Randomly distributed Mg_Al substitutional defects in CuAl<sub>2</sub> (copper dialuminide) (No. 140) (6.2 defects per 100 lattice sites, i.e. 9% of the Al sublattice, static lattice, directionally averaged) was studied in r²SCAN + Kubo-Greenwood on PBEsol geometries, where its residual (zero-temperature) resistivity equals 12.4 uOhm cm and its residual resistivity per unit defect concentration equals 2.0 μΩ cm per % of sites.
amorphous Ru54Al36C10 (melt-quenched, atoms at rest) was studied in r²SCAN + Kubo-Greenwood on PBEsol geometries (remark: this method missed its lab check on glasses; a learned potential made the glass), where its ρ(T → 0) equals 214 uOhm cm.